* rhombohedral KNb(BO₃)₂ (R3̄c): r2SCAN+rVV10 total magnetic moment per atom 0.00 μ_B/atom
* tetragonal magnesium gallium sulfide (MgGa₂S₄) (I4̄): r2SCAN+rVV10 total magnetic moment per atom 0.00 μ_B/atom
* rhombohedral sodium beryllium phosphate (NaBePO₄) (R3c): r2SCAN+rVV10 total magnetic moment per atom 0.00 μ_B/atom
* Cs5SiP3 (Pnma): r2SCAN+rVV10 total magnetic moment per atom 0.00 μ_B/atom
* kaolinite (Al₂Si₂O₅(OH)₄): r2SCAN+rVV10 total magnetic moment per atom 0.00 μ_B/atom
* Pb5O3(CO3)2 (P21/c): r2SCAN+rVV10 total magnetic moment per atom 0.00 μ_B/atom
* cubic RhPSe (P2₁3): r2SCAN total magnetic moment per atom 0.00 μ_B/atom
* monoclinic CaCo₂O₄ (P2/m): r2SCAN total magnetic moment per atom 0.00 μ_B/atom
* trigonal Li₂ThCl₆ (P312): r2SCAN+rVV10 total magnetic moment per atom 0.00 μ_B/atom
* wurtzite mercuric sulfide: HSE06 total magnetic moment per atom 0.00 μ_B/atom
* cubic Zr₄Ni₄Pb₃Bi (P4̄3m): r2SCAN total magnetic moment per atom 0.00 μ_B/atom
* tetragonal CaMg₂Pd₄ (I4/mmm): r2SCAN total magnetic moment per atom 0.00 μ_B/atom
* rhombohedral AgMgScI₆ (R3): r2SCAN+rVV10 total magnetic moment per atom 0.00 μ_B/atom
* sulvanite-type copper vanadium selenide: r2SCAN total magnetic moment per atom 0.00 μ_B/atom
* tetragonal CsHSe (P4/nmm): r2SCAN total magnetic moment per atom 0.00 μ_B/atom
* rhombohedral hafnium oxysulfide (HfOS) (R3̄m): r2SCAN total magnetic moment per atom 0.00 μ_B/atom
* monoclinic Sn₂SbSF₅ (Pm): r2SCAN total magnetic moment per atom 0.00 μ_B/atom
* TiTa2B4 (Immm): r2SCAN total magnetic moment per atom 0.00 μ_B/atom
* orthorhombic TaNiSi (Pnma): r2SCAN total magnetic moment per atom 0.00 μ_B/atom
* Mg3Hg4Pb (Im-3m): r2SCAN total magnetic moment per atom 0.00 μ_B/atom
* orthorhombic PbGaO(BO₃) (Pnma): r2SCAN total magnetic moment per atom 0.00 μ_B/atom
* karelianite (vanadium trioxide): r2SCAN+rVV10 total magnetic moment per atom 0.00 μ_B/atom
* trigonal CoBe₄ (P3̄m1): r2SCAN (remark: the magnetic order is undecided) total magnetic moment per atom 0.35 μ_B/atom
* monoclinic lead(II) tungstate (PbWO₄) (P2/c): r2SCAN+rVV10 total magnetic moment per atom 0.00 μ_B/atom
* K4Ba2As2O (I4/mmm): r2SCAN+rVV10 total magnetic moment per atom 0.00 μ_B/atom
* TiRhBe2 (Fm-3m): r2SCAN total magnetic moment per atom 0.00 μ_B/atom
* hexagonal dimolybdenum phosphide (Mo₂P) (P6₃/mmc): r2SCAN total magnetic moment per atom 0.00 μ_B/atom
* trigonal NbSCl (P3̄m1): vdW-DF-cx total magnetic moment per atom 0.00 μ_B/atom
* hexagonal HfZr₂S (P6̄m2): r2SCAN total magnetic moment per atom 0.00 μ_B/atom
* Ba2ThZrO6 (P4/mbm): r2SCAN total magnetic moment per atom 0.00 μ_B/atom
* Li2AgSn2 (I41/amd): r2SCAN total magnetic moment per atom 0.00 μ_B/atom
* hexagonal BaSrNi₂O₆ (P6̄m2): r2SCAN+U+rVV10 total magnetic moment per atom 0.00 μ_B/atom